Calculated properties

formula & case & theory & remark & result \\
\hline
HfO2 with the monoclinic P21/c structure and 6.25% cationic substitution by Ce & +1% biaxial strain relative to the polar phase's (111) plane, lowest-energy orientation for this phase, one Hf30Ce2O64 SQS cell & DFT (PBEsol) & not checked against measurements; the monoclinic phase is strongly distorted & average low-frequency dielectric constant at constant strain 35.0; static permittivity normal to the film at fixed strain, with its long axis at about 55° to the film's normal, its twofold axis at about 55° to the film's normal and the normal within its acute angle 24.8; ε_∞ (mean) 5.10; smallest principal value of ε_r^S (static) 18.0; middle eigenvalue of the static dielectric tensor at fixed strain 26.6; highest principal component of the static clamped-strain permittivity 60.2 \\
Hf0.5Zr0.5O2 in the tetragonal P42/nmc phase with 6.25% anion-site N substitution and compensating vacancies on 3.12% of the O sites & σ = 0, single SQS configuration, Hf16Zr16O58N4 & DFT-LDA & the same calculation in r2SCAN+rVV10 missed its lab check; the cell is held, and may deform if free & average low-frequency dielectric constant at constant strain 37.1; smallest principal value of ε_r^S (static) 23.3; middle eigenvalue of the static dielectric tensor at fixed strain 39.8; highest principal component of the static clamped-strain permittivity 48.2 \\
RP Sr3Ti2O7 & (001) film clamped to the lattice of SrMoO3, space group Cmc21, the ideal Ruddlesden-Popper cell's axes a ≤ b, single domain at 0 K and fixed strain & DFT (PBEsol) & the same calculation in r2SCAN+rVV10 missed its lab check; functionals give different space groups; the cell is polar, so this may be a frozen ferroelectric's response & orientationally averaged static dielectric constant 99.3; out-of-plane static dielectric constant 25.1; static ε_r (E ∥ a) 136; ε_b(0) 136; static k value in the c direction 25.1 \\
t-phase Hf0.25Zr0.75O2 (P42/nmc) with 3.12% Sr (cation-site basis) and 1.56% compensating O vacancies (O-site basis) & σ = 0, single SQS configuration, Zr24Hf7SrO63 & hybrid DFT (HSE06) & the same calculation in r2SCAN+rVV10 missed its lab check; the tetragonal cell is distorted, and is tetragonal only on average & average low-frequency dielectric constant at constant strain 55.4; smallest principal value of ε_r^S (static) 20.9; middle eigenvalue of the static dielectric tensor at fixed strain 43.6; highest principal component of the static clamped-strain permittivity 101.7 \\